First-principles data

GGA-PBEsol predicts that wurtzite cadmium telluride (under biaxial strain of -1% in the (0001) plane) has a lowest Γ-point phonon frequency excluding acoustic modes (imaginary reported as negative) of 26.83 cm-1.
PET-OMat-S (machine-learned potential) predicts that orthorhombic Nb7HfC2N6 (Pmm2) has a lowest Γ-point phonon frequency excluding acoustic modes (imaginary reported as negative) of -98.21 cm-1.
PET-OMAD-S (machine-learned potential) predicts that hcp Rb (P63/mmc) has a lowest Γ-point phonon frequency excluding acoustic modes (imaginary reported as negative) of 23.64 cm-1.
MACE-MPA-0 (machine-learned potential) gives TiMoN2 (P-6m2) a lowest Γ-point phonon frequency excluding acoustic modes (imaginary reported as negative) of 73.52 cm-1.
PBE+D3 predicts that Cs2PbF6 (Fm-3m) has a lowest Γ-point phonon frequency excluding acoustic modes (imaginary reported as negative) of 59.16 cm-1.
PET-OMat-S (machine-learned potential) predicts that tetragonal cobalt nickel silicide CoNiSi4 (P4/mmm) (under uniaxial strain of +2% in the [001] direction, other dimensions fixed) has a lowest Γ-point phonon frequency excluding acoustic modes (imaginary reported as negative) of 160.8 cm-1.
GGA-PBE predicts that orthorhombic Pb2MgS2Se (Imm2) (remark: doubtful) has a lowest Γ-point phonon frequency excluding acoustic modes (imaginary reported as negative) of -240.0 cm-1.
EAM (force field) gives CoNi2Cu (P3m1) a lowest Γ-point phonon frequency excluding acoustic modes (imaginary reported as negative) of 86.10 cm-1.
GGA-PBEsol predicts that orthorhombic aluminum niobate (Pbcn) (under biaxial strain of +2.4% in the (001) plane) has a lowest Γ-point phonon frequency excluding acoustic modes (imaginary reported as negative) of 88.30 cm-1, an average high-frequency dielectric constant of 5.546 and an orientationally averaged refractive index in the long-wavelength limit of 2.355.
DFT-LDA gives Ga2PSb (P-4m2) (on the lattice of In2PSb) a lowest Γ-point phonon frequency excluding acoustic modes (imaginary reported as negative) of 75.03 cm-1.
PBE+D3(BJ) gives Ag2Se (I4/mmm) a lowest Γ-point phonon frequency excluding acoustic modes (imaginary reported as negative) of 84.49 cm-1.
GGA-PBE gives a free-standing 2D crystal of Sn2SSe (+2.4% uniaxial strain along the shortest lattice vector) a lowest Γ-point phonon frequency excluding acoustic modes (imaginary reported as negative) of -86.55 cm-1.